Calculated properties

Task: estimate the DSH result for monoclinic GaIn₃P₃As (space group #8) ((001) biaxial strain, ε_∥ = +2.4%, ε_⊥ = 0).
Answer: calculated band-gap energy 0.9 eV

Q: What does CAM-B3LYP give for rhombohedral Hg₂Cd₃S₅ (space group #160) (-2% axial strain in the [0001] direction)?
A: The calculated band-gap energy is 3.6 eV.

When unstrained GaP0.2As0.8 (alloy, F-43m) is measured, the band gap is 1.65 eV (300 K, direct, electroreflectance).
Q: What does DD-RSH-CAM give for tetragonal Ga₅PAs₄ (space group #119) ((001)-plane biaxial strain: +1.6%)?
A: The calculated band-gap energy is 1.3 eV.

Task: estimate the TASK result for trigonal Na₆OTe₂ (space group #164).
Answer: calculated band-gap energy 3.7 eV

Q: What does sX-LDA give for orthorhombic Mo₆NbTi (space group #38)?
A: The calculated band-gap energy is 0.0 eV.

Task: estimate the LDA result for TaMoSe2Te2 (space group P3m1) (+1.6% biaxial strain in the (0001) plane, other dimensions held).
Answer: calculated band-gap energy 0.0 eV

Task: estimate the HISS result for CoNi7 (space group Fm-3m).
Answer: calculated band-gap energy 0.0 eV

Q: What does HISS give for AlB2P2Sb (space group P3m1)?
A: The calculated band-gap energy is 1.3 eV.

Task: estimate the PBEsol+DMFT result for monoclinic CuCrTe₄ (space group #10) ((100)-plane biaxial strain: +1.5%).
Answer: calculated band-gap energy 0.0 eV

Task: estimate the HISS result for PbCdSnS3 (space group P3m1) (+1.5% biaxial strain in the (0001) plane).
Answer: calculated band-gap energy 1.1 eV

Q: What does HISS give for monoclinic CdAg₂SiSeTe₃ (space group #8) ((100)-plane biaxial strain: -1.2%)?
A: The calculated band-gap energy is 1.6 eV.

Task: estimate the HSE06 result for monoclinic ZnCdCaTe₂Se (space group #5).
Answer: calculated band-gap energy 2.0 eV

Task: estimate the DD-RSH-CAM+SOC result for monoclinic CdPb₂S₂Te (space group #8).
Answer: calculated band-gap energy 0.5 eV

Q: What does HSE12s give for La4SnGe3 (space group Cm) (-3% biaxial strain in the (010) plane, other dimensions held)?
A: The calculated band-gap energy is 0.0 eV.

Q: What does HISS give for trigonal TiLuSbO₆ (space group #149) (cell parameters taken from LuHfSbO₆)?
A: The calculated band-gap energy is 5.0 eV.

Q: What does r²SCAN0 give for tetragonal ZrHfN₂O (space group #107)?
A: The calculated band-gap energy is 3.9 eV.